{"compound": "trigonal Cl6ErKMg", "space_group": "#163", "method": "r2SCAN+rVV10", "enthalpy of formation [eV atom⁻¹]": -2.47}
{"compound": "tetragonal Sb2ScTi2Zr", "space_group": "#107", "method": "DFT (r2SCAN)", "enthalpy of formation [eV atom⁻¹]": -0.77}
{"compound": "tetragonal Ge6MgNi4", "space_group": "#121", "method": "DFT (r2SCAN)", "enthalpy of formation [eV atom⁻¹]": -0.12}
{"compound": "trigonal MnO6PuRb", "space_group": "#149", "method": "r2SCAN+U", "enthalpy of formation [eV atom⁻¹]": -2.07}
{"compound": "Cs2NpO2F4", "space_group": "C2/m", "method": "DFT (r2SCAN)", "enthalpy of formation [eV atom⁻¹]": -3.25}
{"compound": "Ti2PtAl", "space_group": "Immm", "method": "DFT (r2SCAN)", "enthalpy of formation [eV atom⁻¹]": -0.77}
{"compound": "MoCrFe4", "space_group": "F-43m", "method": "DFT (r2SCAN)", "enthalpy of formation [eV atom⁻¹]": 0.20}
{"compound": "rhombohedral BiIn2O6Sr", "space_group": "#146", "method": "DFT (r2SCAN)", "enthalpy of formation [eV atom⁻¹]": -1.86}
{"compound": "Y20Ge12C", "space_group": "P2/m", "method": "DFT (r2SCAN)", "enthalpy of formation [eV atom⁻¹]": -0.93}
{"compound": "triclinic C30H22N8O2", "space_group": "#2", "method": "r2SCAN+rVV10", "enthalpy of formation [eV atom⁻¹]": -0.03}
{"compound": "Sm2AlGe3", "space_group": "Pnma", "method": "DFT (r2SCAN)", "enthalpy of formation [eV atom⁻¹]": -0.75}
{"compound": "cubic Ba2FeO6Sr", "space_group": "#225", "method": "r2SCAN+U", "enthalpy of formation [eV atom⁻¹]": -2.28}
{"compound": "FeNi15Cu4", "space_group": "P4/mmm", "method": "DFT (r2SCAN)", "enthalpy of formation [eV atom⁻¹]": 0.01}
{"compound": "Sc7Ni2S2", "space_group": "Imm2", "method": "DFT (r2SCAN)", "enthalpy of formation [eV atom⁻¹]": -0.96}
{"compound": "rhombohedral NaS2Zr", "space_group": "#166", "method": "DFT (r2SCAN)", "enthalpy of formation [eV atom⁻¹]": -1.74}
{"compound": "orthorhombic AgCl4CsCu2", "space_group": "#23", "method": "r2SCAN+rVV10", "enthalpy of formation [eV atom⁻¹]": -1.04}
{"compound": "orthorhombic BTaTi2", "space_group": "#63", "method": "DFT (r2SCAN)", "enthalpy of formation [eV atom⁻¹]": -0.37}
{"compound": "RbMnRu2O8", "space_group": "P-1", "method": "DFT (r2SCAN)", "enthalpy of formation [eV atom⁻¹]": -1.27}
{"compound": "triclinic Br8CeNa2Np", "space_group": "#2", "method": "r2SCAN+U", "enthalpy of formation [eV atom⁻¹]": -1.98}
{"compound": "triclinic C13H8Br2ClN3O2", "space_group": "#2", "method": "r2SCAN+rVV10", "enthalpy of formation [eV atom⁻¹]": -0.09}
{"compound": "orthorhombic CsKS3", "space_group": "#36", "method": "r2SCAN+rVV10", "enthalpy of formation [eV atom⁻¹]": -1.00}
{"compound": "tetragonal MoO6Pr2", "space_group": "#142", "method": "DFT (r2SCAN)", "enthalpy of formation [eV atom⁻¹]": -3.10}
{"compound": "monoclinic N5OTi6", "space_group": "#12", "method": "DFT (r2SCAN)", "enthalpy of formation [eV atom⁻¹]": -2.08}
{"compound": "Hf4GaBi", "space_group": "I422", "method": "DFT (r2SCAN)", "enthalpy of formation [eV atom⁻¹]": -0.30}
{"compound": "orthorhombic TiZn4", "space_group": "#74", "method": "DFT (r2SCAN)", "enthalpy of formation [eV atom⁻¹]": -0.17}
{"compound": "KTlPu2Cl8", "space_group": "P2/m", "method": "r2SCAN+rVV10", "enthalpy of formation [eV atom⁻¹]": -2.24}
{"compound": "Nb5RuPt4", "space_group": "P4/mmm", "method": "DFT (r2SCAN)", "enthalpy of formation [eV atom⁻¹]": -0.59}
{"compound": "orthorhombic Cu2Ga5La", "space_group": "#71", "method": "DFT (r2SCAN)", "enthalpy of formation [eV atom⁻¹]": -0.38}
{"compound": "CuSn(SO4)2", "space_group": "P-1", "method": "r2SCAN+U", "enthalpy of formation [eV atom⁻¹]": -1.39}
{"compound": "Y3Rh8Sn", "space_group": "R3m", "method": "DFT (r2SCAN)", "enthalpy of formation [eV atom⁻¹]": -0.64}
{"compound": "orthorhombic AgF4KRb", "space_group": "#63", "method": "DFT (r2SCAN)", "enthalpy of formation [eV atom⁻¹]": -2.28}
{"compound": "orthorhombic AuO4Te", "space_group": "#65", "method": "r2SCAN+rVV10", "enthalpy of formation [eV atom⁻¹]": -0.54}